S$_{2}$Sn, freestanding sheet, biaxial in-plane strain ε = +3% by r²SCAN (remark: doubtful) → hole mass (harmonic mean over directions) 1.850 m_e
MgLu2O4 (space group I4/mmm) by r2SCAN+rVV10 (remark: doubtful) → hole mass (harmonic mean over directions) 1.357 m_e
ordered Sc$_{0.8}$Al$_{0.2}$N (space group R$\bar{3}$m) by r²SCAN → hole mass (harmonic mean over directions) 0.402 m_e
Lu$_{2}$O$_{7}$Si$_{2}$ (space group Fd$\bar{3}$m) by r²SCAN → hole mass (harmonic mean over directions) 1.344 m_e
cubic AgNbO$_{3}$, in the NaNbO$_{3}$ lattice by BLYP (remark: doubtful: the differences between the cells may be largely numerical noise or rounding) → hole mass (harmonic mean over directions) 1.642 m_e
CsNaCl2 (space group Cmcm) by SCAN → hole mass (harmonic mean over directions) 1.510 m_e
ordered W$_{0.5}$Mo$_{0.5}$Se$_{2}$ (space group P$\bar{6}$m2) by PBE+D3(BJ) → hole mass (harmonic mean over directions) 0.878 m_e
Hf2TiO6 (space group Immm) by PBE (remark: doubtful) → hole mass (harmonic mean over directions) 0.676 m_e
GaIn$_{3}$SSe$_{3}$, freestanding sheet, biaxial in-plane strain ε = +0.75% by r²SCAN (remark: doubtful) → hole mass (harmonic mean over directions) 4.018 m_e
Al$_{2}$InN$_{4}$Sc (space group I$\bar{4}$) by LDA (remark: doubtful) → hole mass (harmonic mean over directions) 1.498 m_e
PbFCl-type CaFI by r2SCAN+D3(BJ) → hole mass (harmonic mean over directions) 0.833 m_e
Cd$_{3}$Se$_{2}$Te$_{2}$Zn (space group Cm), ε_[001] = -2%, uniaxial by PBE → hole mass (harmonic mean over directions) 0.156 m_e, energy relative to the unstrained cell 1.792 meV/atom, uniaxial stress, positive in tension -0.847 GPa
ordered In$_{0.5}$Al$_{1.5}$O$_{3}$ (space group Cm), under biaxial strain of -1% in the (001) plane by PBE → hole mass (harmonic mean over directions) 2.724 m_e, energy relative to the unstrained cell 2.188 meV/atom, mean in-plane stress, positive in tension -3.236 GPa
ILaO (space group P4/nmm) by optB88-vdW → hole mass (harmonic mean over directions) 0.695 m_e
O$_{6}$PbSrZr$_{2}$ (space group I$\bar{4}$2m) by mBJ (remark: doubtful) → hole mass (harmonic mean over directions) 1.562 m_e
AsGa$_{3}$In$_{2}$N$_{4}$ (space group P1), ε_[001] = +1.6%, uniaxial by r²SCAN → hole mass (harmonic mean over directions) 0.202 m_e
O$_{2}$SrZn (space group Pnma) by PBE+D4 → hole mass (harmonic mean over directions) 1.544 m_e
Ba$_{2}$O$_{6}$ScTa (space group Pmm2) by LAK (remark: doubtful) → hole mass (harmonic mean over directions) 1.724 m_e
ordered Sc$_{0.75}$Ga$_{0.25}$N (space group R$\bar{3}$m), ε_[11$\bar{2}$0] = +2.25%, uniaxial by PBEsol (remark: doubtful: the gap is so narrow that the bands may be inverted) → hole mass (harmonic mean over directions) 0.584 m_e
ordered Ga$_{0.8}$Al$_{0.2}$As (space group Imm2), ε_[100] = -1.5%, uniaxial by PBE+D3 → hole mass (harmonic mean over directions) 0.097 m_e
CaCdPF (space group P4/nmm) by GLLB-SC (remark: doubtful) → hole mass (harmonic mean over directions) 0.535 m_e
Al2SeS (space group R3m), at 1.5 GPa by LDA → hole mass (harmonic mean over directions) 0.407 m_e
HfO$_{5}$W (space group I4mm) by revPBE (remark: doubtful) → hole mass (harmonic mean over directions) 1.628 m_e
ClLiO$_{2}$Se$_{2}$ (space group Imm2) by PBE+D3(BJ) → hole mass (harmonic mean over directions) 1.114 m_e
stishovite (O$_{2}$Si) by RPBE → hole mass (harmonic mean over directions) 1.323 m_e
YGa2AlN4 (space group Pm) by PBEsol → hole mass (harmonic mean over directions) 1.721 m_e
CdZn4Se5 (space group R3m), -1.5% biaxial strain in the (0001) plane by WC → hole mass (harmonic mean over directions) 0.320 m_e
BaSrHf2O6 (space group P4/mmm), -0.8% biaxial strain in the (001) plane by PBE (remark: doubtful) → hole mass (harmonic mean over directions) 1.278 m_e
AgGaO$_{4}$Zn$_{2}$ (space group P2/m) by PBE+D3 → hole mass (harmonic mean over directions) 0.679 m_e
O$_{5}$Ta$_{2}$ (space group I4/mmm), external pressure of 1.5 GPa by LDA (remark: doubtful) → hole mass (harmonic mean over directions) 1.523 m_e
HfTiSn2O8 (space group P3m1), +1.5% uniaxial strain along [0001] by PBEsol → hole mass (harmonic mean over directions) 2.939 m_e, energy relative to the unstrained cell 1.080 meV/atom, uniaxial stress, positive in tension 0.825 GPa
Br$_{2}$CuLi (space group Pmn2$_{1}$) by PBE (remark: doubtful) → hole mass (harmonic mean over directions) 1.054 m_e